Calculated properties

According to HSE06, rhombohedral Ra2AsI in R-3m, #166 has an a-axis lattice constant of 4.973 Å, a c of 25.80 Å, a density ρ of 5.895 g/cc, an average nearest-neighbor distance ⟨dNN⟩ of 3.480 Å and an average distance from Ra to its 3 nearest neighbors of 3.359 Å.

According to r2SCAN, tetragonal ZrTaSi in I4/mmm, #139 has an a-axis lattice constant of 3.843 Å, a c of 14.74 Å, a density ρ of 9.158 g/cc, an average nearest-neighbor distance ⟨dNN⟩ of 2.751 Å and an average distance from Zr to its 5 nearest neighbors of 2.800 Å.

At the r2SCAN level, tetragonal CaMn2Bi2 in I4/mmm, #139 (pressure: 0.5 GPa) shows an a-axis lattice constant of 4.286 Å, a c of 14.48 Å, a density ρ of 7.090 g/cc, an average nearest-neighbor distance ⟨dNN⟩ of 2.959 Å and a mean distance between the calcium site and the 8 closest atoms of 3.519 Å.

Experiment gives BP (cubic, F-43m) a density of 2.97 g/cm³. At the r2SCAN level, rhombohedral BP (boron monophosphide) in R-3m, #166 shows an a-axis lattice constant of 3.209 Å, a c of 15.71 Å, a density ρ of 2.971 g/cc and an average nearest-neighbor distance ⟨dNN⟩ of 1.867 Å.

In experiments on unstrained MgSe (cubic), the density is 4.2 g/cm³. According to r2SCAN, rhombohedral MgSe (magnesium selenide) in R3m, #160 (+0.8% uniaxial strain parallel to [1-100]) has an a-axis lattice constant of 4.231 Å, a c of 30.65 Å, a density ρ of 3.266 g/cc, an average nearest-neighbor distance ⟨dNN⟩ of 2.572 Å, a shortest Se–neighbor distance in the first coordination shell of 2.571 Å and a maximum first-shell bond length around selenium of 2.579 Å.

As measured, AuSn2 (ε, orthorhombic, Pbca) has a density of 10.07 g/cm³. According to r2SCAN, orthorhombic AuSn2 in Pnnm, #58 has an a-axis lattice constant of 5.448 Å, a lattice constant b of 6.973 Å, a c of 4.001 Å, a density ρ of 9.492 g/cc and an average nearest-neighbor distance ⟨dNN⟩ of 2.736 Å.

According to HSE06, orthorhombic Sc6AlN7 in Immm, #71 (biaxially strained by +0.8% in the (001) plane) has an a-axis lattice constant of 3.152 Å, a lattice constant b of 4.496 Å, a c of 21.82 Å, a density ρ of 4.241 g/cc, an average nearest-neighbor distance ⟨dNN⟩ of 2.198 Å and a shortest N–neighbor distance in the first coordination shell of 2.131 Å.

At the r2SCAN level, orthorhombic SrMg2Ti2O7 in Imm2, #44 (-3% uniaxial strain parallel to [100]) shows an a-axis lattice constant of 3.841 Å, a lattice constant b of 16.69 Å, a c of 4.139 Å, a density ρ of 4.305 g/cc, an average nearest-neighbor distance ⟨dNN⟩ of 1.962 Å and a shortest Mg–neighbor distance in the first coordination shell of 1.964 Å.